First-principles data

GGA-PBE predicts that InGaAl₂Se₆ (space group Cm) has a calculated min. direct gap of 1.346 eV.
mBJ gives Li₂ZnTiH₈ (space group P-1) ([001] axis strained uniaxially by +3%) a calculated min. direct gap of 2.076 eV.